Simulation summary

r²SCAN+rVV10 gives the band of the O-H stretch of hydrogen-bonded OH bonded to Si (the highest in wavenumber of 3 such; one mode per cell) at the reacting site after the step O-SiMe3* + Sn(NMe2)4 → O-Sn(NMe2)3* + SiMe3(NMe2) (earlier: SiMe3(NMe2) binds at O-H and loses NMe2 as HNMe2) on Q³ α-cristobalite SiO2(101) surface (4.9 SiOH nm⁻²) (A_cell = 1.6 nm²) (remark: such values missed their lab check in r2SCAN+rVV10; the product may have lower forms; rough for a hydrogen-bonded group) a Morse-corrected vibrational frequency of 3387 cm-1.